{"compound": "amorphous ternary oxide containing gallium and zinc in a mole ratio of 1 to 2", "system": "Ga atom (bonded to 4 O; 3.19 Å from the defect) at interstitial H (charge +1; as a hydroxyl; nearest metals Zn at 2.4 Å, Zn at 2.4 Å, Zn at 2.4 Å, Ga at 2.6 Å and Zn at 2.8 Å)", "method": "r²SCAN", "remark": "not checked against measurements; a learned potential made the glass; includes a lasting rearrangement of the glass; without the cell's charged background, about 0.2 eV higher per unit of positive charge; with the core hole its sign may differ", "initial-state contribution to the Ga 1s binding energy shift from the average over Ga atoms in the defect-free film [eV]": -0.33, "defect-induced initial-state shift in the Ga 1s binding energy of the same atom [eV]": -0.06}
{"compound": "amorphous ternary oxide containing indium and gallium in a mole ratio of 1 to 5", "system": "Ga atom (bonded to 4 O; 2.53 Å from the defect) at interstitial H (charge +1; as a hydroxyl; nearest metals Ga at 2.4 Å, Ga at 2.5 Å, Ga at 2.7 Å, Ga at 2.7 Å and In at 3.5 Å)", "method": "r²SCAN", "remark": "not checked against measurements; a learned potential made the glass; includes a lasting rearrangement of the glass; without the cell's charged background, about 0.2 eV higher per unit of positive charge; with the core hole its sign may differ", "initial-state contribution to the Ga 1s binding energy shift from the average over Ga atoms in the defect-free film [eV]": -0.16, "defect-induced initial-state shift in the Ga 1s binding energy of the same atom [eV]": -0.13}
{"compound": "amorphous mixed oxide of indium, gallium and zinc in the atomic proportions 3:1:1", "system": "Ga atom (bonded to 4 O; 3.30 Å from the defect) at an O vacancy (charge +2; the missing O was bonded to 1 In, 1 Ga and 1 Zn; nearest metals In at 2.1 Å, Ga at 2.1 Å, Zn at 2.4 Å, In at 3.2 Å and Ga at 3.3 Å)", "method": "r²SCAN", "remark": "not checked against measurements; a learned potential made the glass; without the cell's charged background, about 0.2 eV higher per unit of positive charge; with the core hole its sign may differ", "initial-state contribution to the Ga 1s binding energy shift from the average over Ga atoms in the defect-free film [eV]": 0.08, "defect-induced initial-state shift in the Ga 1s binding energy of the same atom [eV]": 0.08}
{"compound": "amorphous ternary oxide containing indium and gallium in a mole ratio of 1 to 2", "system": "Ga atom (bonded to 4 O; 3.15 Å from the defect) at interstitial H (charge -1; as H on metal; nearest metals Ga at 1.8 Å, In at 2.0 Å, In at 2.7 Å, Ga at 3.2 Å and In at 3.4 Å)", "method": "r²SCAN", "remark": "not checked against measurements; a learned potential made the glass; usually not the lowest form at this charge; without the cell's charged background, about 0.2 eV higher per unit of positive charge; with the core hole its sign may differ", "initial-state contribution to the Ga 1s binding energy shift from the average over Ga atoms in the defect-free film [eV]": 0.24, "defect-induced initial-state shift in the Ga 1s binding energy of the same atom [eV]": -0.02}
{"compound": "amorphous ternary oxide containing indium and gallium in a mole ratio of 2 to 1", "system": "Ga atom (bonded to 6 O; 3.94 Å from the defect) at an O vacancy (charge 0; the missing O was bonded to 2 In and 2 Ga; nearest metals In at 1.7 Å, Ga at 1.7 Å, In at 2.1 Å, Ga at 2.9 Å and Ga at 3.6 Å)", "method": "r²SCAN", "remark": "not checked against measurements; a learned potential made the glass; includes a lasting rearrangement of the glass; with the core hole its sign may differ", "initial-state contribution to the Ga 1s binding energy shift from the average over Ga atoms in the defect-free film [eV]": 0.04, "defect-induced initial-state shift in the Ga 1s binding energy of the same atom [eV]": -0.07}
{"compound": "am-Ga2O3", "system": "Ga atom (bonded to 6 O; 3.11 Å from the defect) at interstitial H (charge -1; as a hydroxyl; nearest metals Ga at 2.5 Å, Ga at 2.5 Å, Ga at 2.8 Å, Ga at 2.9 Å and Ga at 3.1 Å)", "method": "r²SCAN", "remark": "not checked against measurements; a learned potential made the glass; metals trap two of the electrons; without the cell's charged background, about 0.2 eV higher per unit of positive charge; with the core hole its sign may differ", "initial-state contribution to the Ga 1s binding energy shift from the average over Ga atoms in the defect-free film [eV]": -0.65, "defect-induced initial-state shift in the Ga 1s binding energy of the same atom [eV]": -0.04}
{"compound": "amorphous ternary oxide containing indium and gallium in a mole ratio of 1 to 1", "system": "Ga atom (with a share of the trapped electrons; neighbours O at 1.83, 1.85 and 1.85 Å; nearest metal In at 2.79 Å; 1.63 Å from the defect) at an O vacancy with one H 4.3 Å away (charge -1; as H on metal; the missing O was bonded to 1 In and 2 Ga; the metals nearest to the vacant site are Ga at 1.6 Å, Ga at 1.7 Å, In at 1.8 Å, Ga at 2.7 Å and Ga at 4.2 Å)", "method": "r²SCAN", "remark": "not checked against measurements; a learned potential made the glass; metals trap two of the electrons, and in HSE06 such forms are almost never as stable as charge +1; without the cell's charged background, about 0.2 eV higher per unit of positive charge; with the core hole its sign may differ", "initial-state contribution to the Ga 1s binding energy shift from the average over Ga atoms in the defect-free film [eV]": 0.01, "defect-induced initial-state shift in the Ga 1s binding energy of the same atom [eV]": 0.34}
{"compound": "amorphous ternary oxide containing gallium and zinc in a mole ratio of 2 to 1", "system": "Ga atom (bonded to 4 O; 3.76 Å from the defect) at an O vacancy holding one H (charge -1; as H on metal; the missing O was bonded to 2 Ga and 1 Zn; nearest metals Ga at 1.6 Å, Zn at 1.8 Å, Ga at 3.1 Å, Zn at 3.4 Å and Ga at 3.5 Å)", "method": "r²SCAN", "remark": "not checked against measurements; a learned potential made the glass; metals trap two of the electrons; without the cell's charged background, about 0.2 eV higher per unit of positive charge; with the core hole its sign may differ", "initial-state contribution to the Ga 1s binding energy shift from the average over Ga atoms in the defect-free film [eV]": -0.19, "defect-induced initial-state shift in the Ga 1s binding energy of the same atom [eV]": 0.00}
{"compound": "amorphous In-Ga-Zn oxide (In:Ga:Zn = 1:4:1)", "system": "Ga atom (bonded to 4 O; 3.61 Å from the defect) at an O vacancy (charge 0; the missing O was bonded to 1 In and 3 Ga; nearest metals Ga at 1.5 Å, Ga at 2.0 Å, Ga at 2.4 Å, In at 2.5 Å and Ga at 3.2 Å)", "method": "r²SCAN", "remark": "not checked against measurements; a learned potential made the glass; with the core hole its sign may differ", "initial-state contribution to the Ga 1s binding energy shift from the average over Ga atoms in the defect-free film [eV]": 0.02, "defect-induced initial-state shift in the Ga 1s binding energy of the same atom [eV]": -0.22}
{"compound": "amorphous ternary oxide containing gallium and zinc in a mole ratio of 5 to 1", "system": "Ga atom (bonded to 4 O; 3.11 Å from the defect) at interstitial H (charge -1; as a hydroxyl; nearest metals Ga at 2.3 Å, Ga at 2.4 Å, Ga at 2.4 Å, Zn at 2.7 Å and Ga at 3.1 Å)", "method": "r²SCAN", "remark": "not checked against measurements; a learned potential made the glass; metals trap two of the electrons; includes a lasting rearrangement of the glass; without the cell's charged background, about 0.2 eV higher per unit of positive charge; with the core hole its sign may differ", "initial-state contribution to the Ga 1s binding energy shift from the average over Ga atoms in the defect-free film [eV]": -0.20, "defect-induced initial-state shift in the Ga 1s binding energy of the same atom [eV]": -0.34}
{"compound": "amorphous In-Ga-Zn oxide (In:Ga:Zn = 2:3:1)", "system": "Ga atom (neighbours O at 1.90, 1.91, 1.92, 1.98, 2.18 and 2.28 Å; nearest metal In at 2.93 Å; 2.86 Å from the defect) at interstitial H (charge +1; as a hydroxyl; nearest metals Ga at 2.4 Å, Ga at 2.5 Å, In at 2.7 Å, Ga at 2.9 Å and Ga at 3.0 Å)", "method": "r²SCAN", "remark": "not checked against measurements; a learned potential made the glass; without the cell's charged background, about 0.2 eV higher per unit of positive charge; with the core hole its sign may differ", "initial-state contribution to the Ga 1s binding energy shift from the average over Ga atoms in the defect-free film [eV]": 0.29, "defect-induced initial-state shift in the Ga 1s binding energy of the same atom [eV]": 0.44}
{"compound": "amorphous ternary oxide containing gallium and zinc in a mole ratio of 1 to 5", "system": "Ga atom (bonded to 4 O; 2.80 Å from the defect) at interstitial H (charge +1; as a hydroxyl; nearest metals Zn at 2.4 Å, Zn at 2.5 Å, Zn at 2.6 Å, Zn at 2.6 Å and Ga at 2.8 Å)", "method": "r²SCAN", "remark": "not checked against measurements; a learned potential made the glass; without the cell's charged background, about 0.2 eV higher per unit of positive charge; with the core hole its sign may differ", "initial-state contribution to the Ga 1s binding energy shift from the average over Ga atoms in the defect-free film [eV]": 0.09, "defect-induced initial-state shift in the Ga 1s binding energy of the same atom [eV]": 0.25}